Computed values

Compound & Symmetry & Method & Result \\
\hline
SrSbVO5 & P-1 & HSE06 hybrid DFT & calculated density 4.350 g cm⁻³; nearest-neighbor distance averaged over all atoms 1.875 Å; unit-cell edge length a 5.882 Å; cell length b 7.091 Å; unit-cell parameter c 7.313 Å; average distance between Sb and its 5 nearest neighbours 2.226 Å \\
Y₄Co₂InGa₃ & Cm, no. 8 & GGA-PBEsol & calculated density 6.507 g cm⁻³; nearest-neighbor distance averaged over all atoms 2.615 Å; unit-cell edge length a 10.89 Å; cell length b 3.760 Å; unit-cell parameter c 10.79 Å; β angle of the conventional unit cell 112.8 degrees \\